Relaxed structures from a DFT study of the reaction AlH(CH3)2* → AlH(CH3)* + CH3* on Al/Rh-terminated RhAl(110) precovered with 3.0 CH2CHCH2 per nm²

They can include metastable forms and reference structures, such as a clean host or a free molecule. Learned potentials proposed many of the starting structures, and made any amorphous part.

A slab (Al32C9H15Rh32), relaxed in rev-vdW-DF2 with the first 32 atoms held:
88
Lattice="10.3569 0 0 -3.4523 9.7646 0 0 0 25" pbc="T T F"
Rh 0.863 1.221 6
Al 3.452 1.221 6
Rh 6.042 1.221 6
Al 8.631 1.221 6
Al 0 3.662 6
Rh 2.589 3.662 6
Al 5.178 3.662 6
Rh 7.768 3.662 6
Rh -0.863 6.103 6
Al 1.726 6.103 6
Rh 4.315 6.103 6
Al 6.905 6.103 6
Al -1.726 8.544 6
Rh 0.863 8.544 6
Al 3.452 8.544 6
Rh 6.042 8.544 6
Al 0 0 8.114
Rh 2.589 0 8.114
Al 5.178 0 8.114
Rh 7.768 0 8.114
Rh -0.863 2.441 8.114
Al 1.726 2.441 8.114
Rh 4.315 2.441 8.114
Al 6.905 2.441 8.114
Al -1.726 4.882 8.114
Rh 0.863 4.882 8.114
Al 3.452 4.882 8.114
Rh 6.042 4.882 8.114
Rh -2.589 7.324 8.114
Al 0 7.324 8.114
Rh 2.589 7.324 8.114
Al 5.179 7.324 8.114
Rh 0.893 1.193 10.198
Rh 6.017 1.243 10.19
Al 8.63 1.219 10.241
Al -0.013 3.645 10.25
Rh 2.583 3.661 10.183
Rh 7.735 3.68 10.203
Rh -0.862 6.098 10.184
Rh 4.315 6.106 10.214
Rh 0.868 8.546 10.217
Rh 6.072 8.53 10.184
Al 3.451 1.218 10.267
Al 5.187 3.663 10.284
Al 1.726 6.104 10.265
Al 6.907 6.099 10.265
Al -1.723 8.549 10.283
Al 3.463 8.556 10.258
Rh 9.482 2.414 12.247
Rh 7.788 0.02 12.252
Al 1.657 2.47 12.307
Al -1.662 4.824 12.327
Al 3.496 4.832 12.28
Al -0.054 7.329 12.291
Al 5.141 7.394 12.299
Al 1.811 9.739 12.317
Rh 2.622 0.007 12.433
Al 10.35 0.006 12.435
Rh 4.278 2.419 12.373
Al 6.919 2.431 12.442
Rh 0.883 4.907 12.363
Rh 6.056 4.914 12.437
Rh 2.577 7.288 12.428
Rh 7.764 7.278 12.368
C 3.684 0.737 14.517
C 3.985 2.152 14.52
C 1.12 5.217 14.51
C 2.33 6.028 14.497
C 6.299 6.171 14.511
C 7.492 6.996 14.514
C 2.399 0.154 14.628
C 6.272 4.761 14.632
C 2.353 7.439 14.626
H 4.548 0.082 14.693
H 3.275 5.491 14.677
H 5.351 6.704 14.683
H 1.569 0.8 14.933
H 3.175 2.784 14.911
H 7.195 4.257 14.938
H 0.248 5.744 14.918
H -1.984 6.495 14.938
H 1.414 7.904 14.945
H 4.949 2.386 14.98
H 1.235 4.233 14.977
H 5.362 4.307 15.021
H 3.248 7.926 15.018
H 7.335 7.986 14.952
H -1.112 8.9 15.012
